Calculated properties

BaAg2SnSe2S2(10-1) (C2, #5), outermost layer SeS, subsurface Ag by r2SCAN+rVV10 => tensile surface stress τ averaged over in-plane directions 1.3 N/m
Y6P2Se3S (C2/m), (001) surface, ending in half a plane of S over Y by r²SCAN => tensile surface stress τ averaged over in-plane directions 0.7 N/m
CsUO2(SeO3)Cl(001) (P21/c, #14), outermost layer O, subsurface Cs by r²SCAN => tensile surface stress τ averaged over in-plane directions 0.1 N/m
Na3Ca3InP4 (P63mc), (21-30) surface, ending in Na (out of NaCa) over Ca, Na (out of NaInP), P, P, NaCa, P, InP (out of NaInP), Ca (out of NaCa) and NaCa by r²SCAN => tensile surface stress τ averaged over in-plane directions -0.1 N/m
CaAu4Si2(110) (Cmmm, #65), outermost layer a half layer of Ca, subsurface Au by r²SCAN => tensile surface stress τ averaged over in-plane directions 1.5 N/m
La2SnS5(100) (Pbam, #55), outermost layer S, subsurface S and La by r²SCAN => tensile surface stress τ averaged over in-plane directions 0.6 N/m
Co2GaGe2(0001) (P-3m1, #164), outermost layer Ge, subsurface Co by r²SCAN => tensile surface stress τ averaged over in-plane directions 4.1 N/m
Sc2RuIn(101) (P4/mmm, #123), outermost layer a half layer of Ru, subsurface Sc by r²SCAN => tensile surface stress τ averaged over in-plane directions 0.8 N/m
LaRh2Si2 (I4/mmm), (101) surface, ending in half a plane of La over Rh by r²SCAN => tensile surface stress τ averaged over in-plane directions 1.1 N/m
Ti9Se2(100) (Pbam, #55), outermost layer a half layer of Ti, subsurface a half layer of Ti, a half layer of Ti, a half layer of Ti and Se by r²SCAN => tensile surface stress τ averaged over in-plane directions 1.1 N/m
AgTiO(AsO4) (C2/c, #15), (110) surface plane, outermost layer O, subsurface AgOAs by r²SCAN => tensile surface stress τ averaged over in-plane directions 1.8 N/m
L12 Mg3In(110) (Pm-3m, #221), outermost layer a half layer of MgIn, subsurface 2 Mg by r²SCAN => tensile surface stress τ averaged over in-plane directions 0.7 N/m
ordered CaPt2Ge1.5Si0.5(112) (P-4m2, #115), outermost layer PtGe, subsurface Ca2Pt2GeSi by r²SCAN => tensile surface stress τ averaged over in-plane directions 1.6 N/m
BiSiTe3(01-15) (R-3, #148), outermost layer Te, subsurface Te, Bi, Si and Te by r2SCAN+rVV10 => tensile surface stress τ averaged over in-plane directions 0.2 N/m
SrNi2Ge (P63/mmc), (0001) surface, ending in half a plane of Sr over Ni by r²SCAN => tensile surface stress τ averaged over in-plane directions 0.4 N/m
Sc6FeSb2(10-10) (P-62m, #189), outermost layer Sc, subsurface Sb by r²SCAN => tensile surface stress τ averaged over in-plane directions -0.1 N/m
BaLaPt2Zn2(0001) (P-3m1, #164), outermost layer a half layer of Ba, subsurface Zn by r²SCAN => tensile surface stress τ averaged over in-plane directions 0.5 N/m
Y2Al(101) (Pnma, #62), outermost layer Y, subsurface Al and 2 Y by r²SCAN => tensile surface stress τ averaged over in-plane directions 0.9 N/m
CaMgPb(001) (Pnma, #62), outermost layer Ca, subsurface Pb by r²SCAN => tensile surface stress τ averaged over in-plane directions 0.0 N/m
Ru2HfSi (Fm-3m), (110) surface, ending in Ru2HfSi over Ru2HfSi by r²SCAN => tensile surface stress τ averaged over in-plane directions 4.6 N/m
B82-Zr2Al(11-20) (P63/mmc, #194), outermost layer Zr2Al, subsurface Zr2Al by r²SCAN => tensile surface stress τ averaged over in-plane directions 1.5 N/m
La4N2S3 (Pnnm), (101) surface, ending in S (out of LaS) over La (out of LaS) and La by r²SCAN => tensile surface stress τ averaged over in-plane directions 0.0 N/m
Ag2PdO2(001) (Immm, #71), outermost layer AgO, subsurface Pd by r²SCAN => tensile surface stress τ averaged over in-plane directions 1.6 N/m
CuInGa4Se8(103) (P-42m, #111), outermost layer a half layer of CuIn, subsurface 2 Se by r2SCAN+rVV10 => tensile surface stress τ averaged over in-plane directions 0.2 N/m
CaMnSn(001) (P4/nmm, #129), outermost layer Ca, subsurface Sn by r²SCAN => tensile surface stress τ averaged over in-plane directions 0.5 N/m
dilithium naphthalenedicarboxylate(102) (P21/c, #14), outermost layer 2 H, subsurface O by r2SCAN+rVV10 => tensile surface stress τ averaged over in-plane directions 0.0 N/m
CdAlAsSe(11-20) (R3m, #160), outermost layer CdAlAsSe, subsurface CdAlAsSe by r2SCAN+rVV10 => tensile surface stress τ averaged over in-plane directions 0.6 N/m
NaCl-type dysprosium phosphide(110), outermost layer a half layer of DyP, subsurface DyP by r²SCAN => tensile surface stress τ averaged over in-plane directions 0.6 N/m
Y5Nb2O12(11-2) (C2/m, #12), outermost layer O, subsurface NbO4, O and 2 Y by r²SCAN => tensile surface stress τ averaged over in-plane directions 1.7 N/m
NiS6F2(010) (C2/m, #12), outermost layer F, subsurface 2 S by r2SCAN+rVV10 => tensile surface stress τ averaged over in-plane directions 0.2 N/m
DyCo(CN)6 (P63/mmc), (11-20) surface, ending in 2 C over 2 N and DyCoC2N2 by r²SCAN (remark: 4f levels left out) => tensile surface stress τ averaged over in-plane directions 0.2 N/m
Tb2Ni2Zn(001) (Immm, #71), outermost layer Tb, subsurface Ni2Zn by r²SCAN => tensile surface stress τ averaged over in-plane directions 2.9 N/m